DFT results

[r2SCAN+rVV10 shifted to the HSE06 gap] Ge₄SSe₃ (P1̄): static index of refraction (electronic only) = 3.46, electronic contribution to the dielectric constant = 12.0, n at 589 nm = 4.41, long-wavelength refractive-index anisotropy = 0.078, optical anisotropy Δn (589 nm) = 0.278, direct absorption onset at α = 1 μm⁻¹ = 1.94 eV
[r2SCAN+U shifted to the HSE06 gap] thallium bismuth manganese oxide (TlBi₂MnO₆) (P1): static index of refraction (electronic only) = 2.41, electronic contribution to the dielectric constant = 5.81, n at 589 nm = 2.59, long-wavelength refractive-index anisotropy = 0.114, optical anisotropy Δn (589 nm) = 0.055, direct absorption onset at α = 1 μm⁻¹ = 2.41 eV
[r2SCAN shifted to the HSE06 gap] cesium silver mercury fluoride (Cs₂AgHgF₆) (I4/mmm): static index of refraction (electronic only) = 1.81, electronic contribution to the dielectric constant = 3.28, n at 589 nm = 2.07, long-wavelength refractive-index anisotropy = 0.169, optical anisotropy Δn (589 nm) = 0.374, direct absorption onset at α = 1 μm⁻¹ = 2.30 eV
[r2SCAN+rVV10 shifted to the HSE06 gap] C₁₁H₂₀N₂O₄ (P1̄): static index of refraction (electronic only) = 1.63, electronic contribution to the dielectric constant = 2.65, n at 589 nm = 1.64, long-wavelength refractive-index anisotropy = 0.035, optical anisotropy Δn (589 nm) = 0.036, reciprocal dispersive power = 70
[r2SCAN+rVV10 shifted to the HSE06 gap] calcium indium tin bromide (CaIn₂SnBr₆) (R3): static index of refraction (electronic only) = 2.11, electronic contribution to the dielectric constant = 4.46, n at 589 nm = 2.22, long-wavelength refractive-index anisotropy = 0.050, optical anisotropy Δn (589 nm) = 0.055, reciprocal dispersive power = 13
[r2SCAN shifted to the HSE06 gap+SOC] BiAsO4 (Cmcm): static index of refraction (electronic only) = 2.06, electronic contribution to the dielectric constant = 4.24, n at 589 nm = 2.13, long-wavelength refractive-index anisotropy = 0.059, optical anisotropy Δn (589 nm) = 0.070, reciprocal dispersive power = 21; vs lab value: BiAsO4 (β, I41/a): refractive index 2.2 (at 589 nm, only one index listed)
[r2SCAN shifted to the HSE06 gap+SOC] thallium calcium iodide (TlCaI₃) (Cmcm): static index of refraction (electronic only) = 2.16, electronic contribution to the dielectric constant = 4.66, n at 589 nm = 2.27, long-wavelength refractive-index anisotropy = 0.029, optical anisotropy Δn (589 nm) = 0.035, reciprocal dispersive power = 15
[r2SCAN shifted to the HSE06 gap] K2Na2Sm4Nb2O13 (C2/c): static index of refraction (electronic only) = 1.88, electronic contribution to the dielectric constant = 3.55, n at 589 nm = 1.92, long-wavelength refractive-index anisotropy = 0.013, optical anisotropy Δn (589 nm) = 0.015, reciprocal dispersive power = 39